HSE06 on r²SCAN geometries gives an O atom (bonded to 2 Ga and 1 Zn; 3.14 Å from the defect) at an O vacancy (charge +2; the missing O was bonded to 3 Ga; nearest metals Ga at 1.5 Å, Ga at 2.0 Å, Ga at 2.8 Å, Ga at 3.0 Å and Ga at 3.4 Å) in amorphous ternary oxide containing gallium and zinc in a mole ratio of 5 to 1 (remark: such values missed their lab check; a learned potential made the glass) a ¹⁷O quadrupole coupling C_Q (eQV_zz/h) of 4.32 MHz.
harmonic transition-state theory on RPBE//rev-vdW-DF2 gives the Si₃H₈* → SiH₃SiH₂SiH₂* + H* step on PtSi(011) with Si termination, axes b < a < c, and 5.1 F per nm² preadsorbed (cell cross-section 1.58 nm^2) (remark: it may split as it lands; the reactant is unbound in this method, so this means little) a log10 k_fwd (s⁻¹) at 200 °C of 4.7, a log10 k_fwd (s⁻¹) at 300 °C of 6.0 and a log10 k_fwd (s⁻¹) at 400 °C of 6.8.
r²SCAN+rVV10 on rev-vdW-DF2 geometries predicts that an ordered monolayer of the phosphonic acid C12H11O3P (R-PO(OH)2 → RPO3H* + ½ H2, R = biphenyl-4-yl) on clean Ni(111) (coverage 4.81 molecules nm⁻², 2 per surface cell) (remark: this kind of calculation missed its lab check; such changes were mostly too negative) has a ΔWF upon coating of -1.53 eV.
r²SCAN on r²SCAN+rVV10 geometries predicts that one N2 molecule in amorphous GeS2 (at one cell's bottleneck, in a ring of 9 Ge and 9 S atoms, centred 2.42 Å from the nearest atom of the undisturbed glass, closest contact N to S 3.11 Å) (remark: not checked against measurements; a learned potential made the glass; the energy may include a settling of the glass) has an Ea for permeation (highest transition state on the easiest route through the glass vs. the free gas) of 0.53 eV and a bottleneck energy of the easiest diffusion path through the glass, relative to the most stable site of 0.60 eV.
r²SCAN predicts that the 60 In atoms in amorphous ternary oxide containing indium and zinc in a mole ratio of 5 to 1 (quenched, defect-free, sample ID 5) (remark: not checked against measurements; a learned potential made the glass) has an initial-state In 1s core-level shift (CLS) from the mean binding energy of all In sites, averaged over the 26 with 5 O nearest neighbours of 0.02 eV and an initial-state In 1s core-level shift (CLS) from the mean binding energy of all In sites, averaged over the 32 with 6 O nearest neighbours of -0.05 eV.
DD-PBE0 on HSE06 geometries predicts that Li on Zn's site next to Mg on Zn's site in InGaZnO4 in P2/m (Ga and Zn ordered in rows, charge +1, spin 1, about Cs symmetry, nucleus: O with 1 Li at 1.92 Å and 3 In at 2.14 to 2.15 Å, 2.84 Å from the atom with the most spin) has an isotropic ¹⁷O HFCC of -5.81 MHz, a uniaxial hyperfine constant b of the oxygen-17 nucleus (A∥ = a + 2b) of 3.11 MHz, an e²qQ/h for ¹⁷O of 2.48 MHz and a spin density integrated over the atom's Voronoi cell of 0.067 electrons.
PBE0-D3(BJ)//ωB97X-D3(BJ) gives the reactant complex of the gas-phase protolysis Ti(NH2)2Cl2 + NH3 → Ti(NH2)3Cl + HCl (singlet) (remark: not checked against measurements) a ΔH(298 K) relative to separated reactants of -57.1 kJ/mol.
ωB97M-V//ωB97X-D3(BJ) predicts that the gas-phase dissociation Sc(NH2)(NEtMe)2 → Sc(NH2)(NEtMe) + NEtMe (remark: not checked against measurements) has a bond cleavage energy at 0 K of 3.73 eV.